Computed values

* B1 Co1 Ni1 (space group Fmmm, no. 69): GGA-PBE magnetic moment 0.2 μB/atom
* ordered In0.4Al0.6P(100) (space group Imm2, no. 44), 8.0 Å thick film: HSE06@PBE electron affinity 3.9 eV
* chalcopyrite CdGeAs2 (space group I-42d), (110) surface, 6.3 Å film: r²SCAN electron affinity 4.7 eV
* high-temperature clinoenstatite (magnesium metasilicate) (space group C2/c, no. 15), (001) surface, 9.9 Å thick film: GGA-PBE surface energy 1.1 J/m2
* Co1 Ni1 Pt2(110) (space group Pmmm, no. 47), 4.3 Å thick film: PW91 density of states within about 0.2 eV of the Fermi level 1.504 states/eV per atom, spin polarisation near the Fermi level -57.36 %, largest spin moment on one atom 2.044 μB
* 1T-TiTe2 (space group P-3m1), Sb substituting for Te, 1 in 18: DFT-LDA (remark: doubtful: it includes the strain energy of another functional's geometry) substitution energy 1.0 eV
* Mn2 Se4 Zn1 (space group I41/amd, no. 141): MS2 density of states within about 0.4 eV of the Fermi level 0.355 states/eV per atom, spin polarisation near the Fermi level 94.64 %, largest spin moment on one atom 3.841 μB
* Pd1 Ru1 Si4 (space group R-3m, no. 166): GGA-PBE (remark: doubtful) density of states within about 0.4 eV of the Fermi level 0.363 states/eV per atom
* AuCuSn8 (space group C222), (010) surface, 18.3 Å film: GGA-PBEsol work function 4.0 eV
* ordered SnSe0.5Te0.5 (space group P21/m, no. 11), ultrathin sheet, thickness of 2 layers: r²SCAN+rVV10 mean distance to the nearest neighbour 2.803 Å, height between the outermost atoms 9.160 Å, mean spacing of the layers 5.988 Å
* Mn1 Ni2 P2 Sc1 (space group Pmc21, no. 26): PET-OMat-S (machine-learned potential) shear modulus (Hill average) 72.28 GPa, Young's modulus (Hill average) 181.4 GPa
* Cd5 S2 Se2 Te1(100) (space group Imm2, no. 44), 8.6 Å thick film: GGA-PBEsol ionization potential 5.7 eV
* SnSi3C2Ge2 (space group P3m1): GFN1-xTB (tight binding) density of states within about 0.4 eV of the Fermi level 0.130 states/eV per atom
* B2 nickel monoaluminide(110), 6.1 Å thick film: DFT-LDA density of states within about 0.2 eV of the Fermi level 0.552 states/eV per atom
* B1 C1 Ge1 V1 (space group R3m, no. 160): PBE+D3(BJ) density of states within about 0.2 eV of the Fermi level 0.585 states/eV per atom, mean Fermi velocity 2.461 10⁵ m/s
* Co2 Ni1 Si6 (space group I4/mmm, no. 139): PW91 density of states at the Fermi level 0.234 states/eV per atom
* Al1 Ga1 O3 (space group R32, no. 155), Zn on the Al site (Zn_Al), x_Zn = 12.5%: GGA-PBEsol net spin moment of the cell 0.999 μB, largest spin moment on one atom 0.111 μB
* RuIr (space group R-3m): GGA-PBEsol density of states within about 0.2 eV of the Fermi level 0.890 states/eV per atom, mean Fermi velocity 7.059 10⁵ m/s
* As4 Sc3 Th1 (space group Pm-3m, no. 221): r²SCAN density of states within about 0.4 eV of the Fermi level 0.275 states/eV per atom
* Al1 In1 S3(11-20) (space group R3c, no. 161), 12.6 Å thick film: PBE+D3 (remark: doubtful: it includes the strain energy of another functional's geometry) surface energy 0.7 J/m2
* Bi2Te3 (bismuth telluride), neutral Bi-on-Te antisite (Bi_Te) (6-fold site) in a sheet, supercell of 35 atoms: GGA-PBE work function 5.2 eV
* Cd2 Cl1 P1 (space group R3m, no. 160): SevenNet-l3i5 (machine-learned potential) formation energy -0.4 eV/atom
* ordered AlSe0.5S0.5 (space group P-6m2, no. 187), neutral S-on-Al antisite (S_Al) (next to 1 Al and 3 Se), supercell of 72 atoms: HSE (remark: doubtful) net spin moment of the cell 1 μB, largest spin moment on one atom 0.357 μB
* ordered In0.375Al0.625P (space group Cm, no. 8), neutral Al-on-P antisite (Al_P) (site 7 of 8), pure-element reservoirs, 32-atom supercell: GGA-PBEsol (remark: doubtful) formation energy 3.5 eV
* Bi1 Na1, slab model of the (110) surface, thickness ≈ 12 Å, indexed as {100} in the underlying cubic cell, Li substituted for the outermost Na: RPBE work function 3.9 eV
* 4H-tin disulfide, ultrathin sheet, 1-layer-thick film: PBE+D3(BJ) ionization potential 6.8 eV [measured: SnS2 (P-3m1): ionisation energy 6.44 eV (single crystal, 300 K, slight surface contamination, possible band bending, XPS)]
* ordered PdSi0.25Ge0.75 (space group Pm, no. 6): GGA-PBEsol mean distance from Si to its 8 nearest neighbours 2.605 Å, mean distance from Ge to its 8 nearest neighbours 2.646 Å
* K2NaCl3 (space group P-3m1), (11-20) surface, 6.5 Å film: PET-MAD-S 1.6+D3(BJ) (machine-learned potential) surface energy 0.4 J/m2
* Co1 P1 Re1(010) (space group Pnma, no. 62), 7.5 Å thick film: GGA-PBEsol work function 5.2 eV
* NiSi2 (space group Fm-3m): r²SCAN density of states within about 0.4 eV of the Fermi level 0.268 states/eV per atom
* ordered Sn0.375Si0.125Ge0.5 (space group P3m1, no. 156), neutral native Sn interstitial (Sn_i), pure-element reservoirs, 32-atom supercell: PET-OMat-S (machine-learned potential) formation energy 1.0 eV
* Hf1 S1 Se3 Ti1 (space group Pm, no. 6): PBE+D3(BJ) volume 22 Å³/atom